Computed values

## LaTiSbO6 (space group P2/m)
r2SCAN results
calculated density: 5.45 g/cm3
cohesive energy of the solid: 5.97 eV per atom

## titanium tin oxide (TiSn2O4) (space group P42/mbc)
r²SCAN+rVV10 results
calculated density: 5.47 g/cm3
energy relative to competing phases: 28 meV/atom
cohesive energy of the solid: 5.58 eV per atom

## Pd5Hg intermetallic (space group C2/m)
LDA results
calculated density: 13.61 g/cm3
energy relative to competing phases: 34 meV/atom
density of states at the Fermi energy: 1.50 per eV per atom

## calcium yttrium oxide (CaY2O4) (space group Fd-3m)
r2SCAN results
calculated density: 4.23 g/cm3
energy relative to competing phases: 56 meV/atom
cohesive energy of the solid: 6.72 eV per atom

## strontium bismuth oxide (SrBi2O4) (space group P42/mbc)
r²SCAN+rVV10 results
calculated density: 6.30 g/cm3
energy relative to competing phases: 133 meV/atom
cohesive energy of the solid: 4.37 eV per atom
experiment: SrBi2O4 (C2/m): density = 7.392 g/cm³ (from XRD lattice parameters)

## K4IrCuSn9 intermetallic (space group Fmm2)
r²SCAN+rVV10 results
calculated density: 4.84 g/cm3
energy relative to competing phases: 81 meV/atom
cohesive energy of the solid: 3.30 eV per atom

## barium lutetium hafnium sulfide (BaLu2Hf4S12) (space group C2/m)
r²SCAN+rVV10 results
calculated density: 5.51 g/cm3
energy relative to competing phases: 18 meV/atom
cohesive energy of the solid: 5.98 eV per atom

## MgTe (space group Pm-3n)
r2SCAN results
calculated density: 3.01 g/cm3
energy relative to competing phases: 112 meV/atom
cohesive energy of the solid: 2.94 eV per atom
experiment: MgTe (phase not stated): cohesive energy = 571 kJ/mol (heats of formation); MgTe (wurtzite, P63mc): density = 3.85 g/cm³